With DFT (r2SCAN), we obtain for In$_3$Mo$_4$Sc$_2$C$_3$ [C2/c, No. 15] a states at the Fermi level per eV per atom of its element (Sc 3d) of 0.41, a states at the Fermi level per eV per atom of its element (Mo 4d) of 1.02, a states at the Fermi level per eV per atom of its element (In 5s) of 0.035, a states at the Fermi level per eV per atom of its element (In 5p) of 0.18 and a states at the Fermi level per eV per atom of its element (C 2p) of 0.10.
With r2SCAN+rVV10, we obtain for Ba$_6$Ge$_2$ON [Fm-3m, No. 225] a states at the Fermi level per eV per atom of its element (Ba 5d) of 0.35, a states at the Fermi level per eV per atom of its element (Ge 4s) of 0.008, a states at the Fermi level per eV per atom of its element (Ge 4p) of 2.31, a states at the Fermi level per eV per atom of its element (O 2p) of 0.006 and a states at the Fermi level per eV per atom of its element (N 2p) of 0.033.
With DFT (r2SCAN), we obtain for AuHf$_5$Sb$_3$ [P6$_3$/mcm, No. 193] a states at the Fermi level per eV per atom of its element (Hf 5d) of 0.52, a states at the Fermi level per eV per atom of its element (Au 5d) of 0.091, a states at the Fermi level per eV per atom of its element (Sb 5s) of 0.012 and a states at the Fermi level per eV per atom of its element (Sb 5p) of 0.076.
Calculations on AgPt$_3$Ba$_4$ [Pmm2, No. 25] with DFT (r2SCAN) yield a states at the Fermi level per eV per atom of its element (Ba 5d) of 0.34, a states at the Fermi level per eV per atom of its element (Pt 5d) of 0.063 and a states at the Fermi level per eV per atom of its element (Ag 4d) of 0.015.